Computed values

## LiSrBi (#194)
SevenNet-l3i5+D3(BJ) (machine-learned potential) results
Hill shear modulus: 18.83 GPa
Hill-averaged Young's modulus: 48.15 GPa
elastic tensor component C11: 74.78 GPa
elastic tensor component C12: 28.04 GPa
elastic tensor component C13: 26.07 GPa
elastic tensor component C33: 37.38 GPa

## GaAlSe3 (R32)
PBEsol results
Hill shear modulus: 31.01 GPa
Hill-averaged Young's modulus: 82.01 GPa
elastic tensor component C11: 128.4 GPa
elastic tensor component C12: 62.45 GPa
elastic tensor component C13: 45.02 GPa
elastic tensor component C33: 131.3 GPa

## ordered Cd0.5Hg0.25Zn0.25Te (#160)
PET-MAD-S 1.6 (machine-learned potential) results
Hill shear modulus: 13.91 GPa
Hill-averaged Young's modulus: 37.40 GPa
elastic tensor component C11: 61.82 GPa
elastic tensor component C12: 29.64 GPa
elastic tensor component C13: 26.60 GPa
elastic tensor component C33: 71.83 GPa

## Ga2AlBAs4 (#160)
PET-OMAD-S (machine-learned potential) results
Hill shear modulus: 42.51 GPa
Hill-averaged Young's modulus: 107.4 GPa
elastic tensor component C11: 133.4 GPa
elastic tensor component C12: 47.30 GPa
elastic tensor component C13: 38.65 GPa
elastic tensor component C33: 165.9 GPa

## K4AuI2Cl (P2/m)
PBEsol results
Hill shear modulus: 6.72 GPa
Hill-averaged Young's modulus: 17.25 GPa
Poisson's ratio (Voigt–Reuss–Hill average): 0.284
longitudinal sound velocity v_l (polycrystalline): 2.518 km s⁻¹
polycrystalline transverse sound velocity: 1.383 km s⁻¹

## NiAsTe (Pmn21)
SevenNet-l3i5 (machine-learned potential) results
Hill shear modulus: 30.10 GPa
Hill-averaged Young's modulus: 81.24 GPa
Poisson's ratio (Voigt–Reuss–Hill average): 0.349
longitudinal sound velocity v_l (polycrystalline): 4.192 km s⁻¹
polycrystalline transverse sound velocity: 2.018 km s⁻¹
Debye temperature Θ_D from the average sound velocity: 250.7 K

## LiSr2AsO (P4/mmm)
PBEsol results
Hill shear modulus: 43.95 GPa
Hill-averaged Young's modulus: 105.0 GPa
elastic tensor component C11: 131.2 GPa
elastic tensor component C12: 27.60 GPa
elastic tensor component C13: 27.34 GPa
elastic tensor component C33: 95.19 GPa

## Rb4KH5 (R-3m)
PBEsol results
Hill shear modulus: 9.36 GPa
Hill-averaged Young's modulus: 22.57 GPa
elastic tensor component C11: 24.54 GPa
elastic tensor component C12: 6.30 GPa
elastic tensor component C13: 7.40 GPa

## Zn2Cd3In2S8 (#22)
PET-OMAD-S (machine-learned potential) results
Hill shear modulus: 20.02 GPa
Hill-averaged Young's modulus: 52.89 GPa
ω_max(Γ) of the simulation cell: 320.0 cm^-1
energy relative to the composition-weighted average of Zn5In2S8 and Cd5In2S8 in their I-4m2 forms: 6.281 meV atom⁻¹
Poisson's ratio (Voigt–Reuss–Hill average): 0.321
longitudinal sound velocity v_l (polycrystalline): 4.106 km s⁻¹

## MgHg2O3 (#25)
PBEsol results
Hill shear modulus: 9.48 GPa
Hill-averaged Young's modulus: 27.51 GPa
Poisson's ratio (Voigt–Reuss–Hill average): 0.451
longitudinal sound velocity v_l (polycrystalline): 3.515 km s⁻¹
polycrystalline transverse sound velocity: 1.049 km s⁻¹
Debye temperature Θ_D from the average sound velocity: 143.7 K

## caesium nitrite (#5)
SevenNet-0+D3(BJ) (machine-learned potential) results
Hill shear modulus: 4.80 GPa
Hill-averaged Young's modulus: 13.18 GPa
Poisson's ratio (Voigt–Reuss–Hill average): 0.372
longitudinal sound velocity v_l (polycrystalline): 2.787 km s⁻¹
polycrystalline transverse sound velocity: 1.257 km s⁻¹
Debye temperature Θ_D from the average sound velocity: 145.4 K

## SnPb2SiO8 (Cmmm)
PET-OMAD-S (machine-learned potential) results
Hill shear modulus: 68.87 GPa
Hill-averaged Young's modulus: 182.2 GPa
Poisson's ratio (Voigt–Reuss–Hill average): 0.322
longitudinal sound velocity v_l (polycrystalline): 5.740 km s⁻¹
polycrystalline transverse sound velocity: 2.938 km s⁻¹
Debye temperature Θ_D from the average sound velocity: 428.6 K